{"formula": "orthorhombic Sr₂CaF₆", "sg": "Immm, orthorhombic", "case": "at 15 GPa", "xc": "PBEsol", "remark": "doubtful", "hole mass (harmonic mean over directions) [m_e]": 2.280}
{"formula": "monoclinic SnGeN₂", "sg": "P2₁/c, monoclinic", "xc": "PBEsol", "hole mass (harmonic mean over directions) [m_e]": 0.673}